| Compound | Symmetry | Case | Theory | Remark | E − E(most stable terrace site) [eV] |
|---|---|---|---|---|---|
| cobalt (Co) | Fm-3m, no. 225 | adsorbed O* on the (111) facet, O in a mid-terrace fcc site on unreconstructed vicinal (332), coordinated to 3 terrace Co, close-packed B-type steps (triangular microfacet), terrace width 11.3 Å, one O per 7.3 Å of step | r2SCAN+rVV10 on rescaled PBEsol geometries | not checked against measurements; a single point with large forces left, so relaxing it would change the energy | 0.03 |
| tungsten (W) | Im-3m, no. 229 | adsorbed F* on the (110) facet, surface: vicinal (5 4 -1), unreconstructed, step direction: [1-11], terrace width: 11.6 Å, coverage: 1 F per 8.2 Å of step, site: terrace center, W neighbors: 3 (terrace) | RPBE on rescaled PBEsol geometries | not checked against measurements | 0.23 |